Computed values

[a tunnelling model on r2SCAN (VASP, relaxed)] substitutional Sb on Ge site 11 (5 Ti, 2 Ge and 1 Si neighbors) in the amorphous Ti0.50(Si,Ge)0.50 contact film on Si0.5Ge0.5 (sample 11): common logarithm of the specific contact resistance ρ_c in Ω·cm² = -8.76
[a tunnelling model on r2SCAN (VASP, unrelaxed)] Se_Ge at the a-Ti0.50(Si,Ge)0.50/Si0.5Ge0.5 interface (wide sample 3, plane 1, site 5, neighbors: 3 Ti, 1 Ge, 1 Si): common logarithm of the specific contact resistance ρ_c in Ω·cm² = -9.08
[a tunnelling model on r2SCAN (VASP, relaxed, spin orbit: False)] In for Si in plane 2 (site 1, with 4 Si as neighbours) at a contact of amorphous Ti0.33Si0.67 on Si, sample 2: common logarithm of the specific contact resistance ρ_c in Ω·cm² = -9.11
[a tunnelling model on r2SCAN (VASP, relaxed, spin orbit: False)] In-for-Si substitution in layer 2 of a-Hf0.50Si0.50/Si interface sample 4 (site 4, NN: 1 Hf + 4 Si): common logarithm of the specific contact resistance ρ_c in Ω·cm² = -8.84
[a tunnelling model on HSE06+SOC] B for Si in plane 5 (site 8, with 4 Si as neighbours) at a contact of amorphous Ti0.50Si0.50 on Si, wide sample 1: common logarithm of the specific contact resistance ρ_c in Ω·cm² = -8.81
[a tunnelling model on r2SCAN (VASP, relaxed)] Sb substituting for Si in plane 4 (site 1, 4 Si neighbors) at the a-Zr0.50Si0.50/Si interface, sample 2: common logarithm of the specific contact resistance ρ_c in Ω·cm² = -9.36
[a tunnelling model on r2SCAN (VASP, relaxed, force limit: 0.01, spin orbit: False)] Sn-on-Si substitution with 5 Ti and 2 Si neighbours in the film of the a-Ti0.50Si0.50-on-Si contact (site 2, sample 4): common logarithm of the specific contact resistance ρ_c in Ω·cm² = -9.38
[a tunnelling model on r2SCAN (VASP, relaxed)] S-for-Ge substitution in layer 2 of a-Ti0.50Ge0.50/Ge interface sample 1 (site 4, NN: 1 Ti + 4 Ge): common logarithm of the specific contact resistance ρ_c in Ω·cm² = -9.51
[a tunnelling model on HSE06+SOC] boron dopant replacing germanium at site 3 of atomic plane 3 (coordinated by 2 Ge and 2 Si) at the interface between Si0.5Ge0.5 and amorphous Ti0.50(Si,Ge)0.50, sample 3: common logarithm of the specific contact resistance ρ_c in Ω·cm² = -9.21
[a tunnelling model on HSE06+SOC] S substituting for Ge in the amorphous layer at the Ti0.50(Si,Ge)0.50/Si0.5Ge0.5 interface (site 3, coordinated by 4 Ti and 3 Si, wide sample 3): common logarithm of the specific contact resistance ρ_c in Ω·cm² = -8.85
[a tunnelling model on HSE06+SOC] As substituting for Si in plane 5 (site 1, 4 Si neighbors) at the a-Ti0.50Si0.50/Si interface, sample 3: common logarithm of the specific contact resistance ρ_c in Ω·cm² = -9.56
[a tunnelling model on HSE06+SOC] wide sample 2 of the Si/amorphous Ti0.50Si0.50 junction with Si replaced by S at site 1 of the film (coordination shell of 2 Ti and 4 Si): common logarithm of the specific contact resistance ρ_c in Ω·cm² = -9.24
[a tunnelling model on HSE06+SOC] Si-site P at the junction of amorphous Ti0.50(Si,Ge)0.50 with Si0.5Ge0.5 (sample no. 12, layer 3, site no. 2, local environment: 2 Ge, 2 Si): common logarithm of the specific contact resistance ρ_c in Ω·cm² = -9.35
[a tunnelling model on r2SCAN (VASP, relaxed)] As for Si in plane 2 (site 4, with 4 Si as neighbours) at a contact of amorphous Mo0.33Si0.67 on Si, sample 2: common logarithm of the specific contact resistance ρ_c in Ω·cm² = -9.25
[a tunnelling model on r2SCAN (VASP, relaxed, k points: 4)] Ga substituting for Si in plane 3 (site 1, 4 Si neighbors) at the a-Ti0.50Si0.50/Si interface, sample 2: common logarithm of the specific contact resistance ρ_c in Ω·cm² = -8.93
[a tunnelling model on HSE06+SOC] Si-site Al at the junction of amorphous Ti0.33(Si,Ge)0.67 with Si0.5Ge0.5 (sample no. 4, layer 5, site no. 1, local environment: 1 Ge, 3 Si): common logarithm of the specific contact resistance ρ_c in Ω·cm² = -9.38